Calculated properties

TM gives a neutral O-site vacancy (3-fold site) in lithium iron(II) phosphate [Cmcm] (28-atom cell, from the pure elements) (remark: doubtful: it includes the strain energy of another functional's geometry) an E_f of 7.82 eV. PBEsol gives a neutral Ge-on-Al antisite in Hf4AlGe7 [C2] (48-atom cell, from the pure elements) an E_f of 0.14 eV. r2SCAN predicts that a neutral Hf-on-Rh antisite defect in ScHfIrRh [F-43m] (32-atom cell, from the pure elements) has an E_f of 3.21 eV. r2SCAN gives a neutral Zn-site vacancy (next to 3 Se and 1 Te) in Cd3Zn2Se4Te [R3m] (40-atom cell, from the pure elements) (remark: doubtful) an E_f of 2.61 eV. PBEsol gives a neutral Nb-on-Mo antisite defect (site 1 of 3) in NbMo11Al4 [I-42m] (32-atom cell, from the pure elements) an E_f of -0.07 eV. r2SCAN gives a neutral native Si interstitial in Zr3TiWSi3 [P-6c2] (32-atom cell, from the pure elements) an E_f of 0.39 eV. r2SCAN+D3(BJ) gives a neutral native Se interstitial in Sn2Pt3S2Se8 [P3m1] (45-atom cell, from the pure elements) an E_f of 1.58 eV. r2SCAN gives a neutral Ga-on-In antisite defect (site 2 of 5) in In5GaP2As4 [P3m1] (36-atom cell, from the pure elements) an E_f of -0.17 eV.